{"compound": "Be2Ge2AsP3", "space_group": "C2", "method": "r²SCAN", "stiffness coefficient c46 [GPa]": 0.0}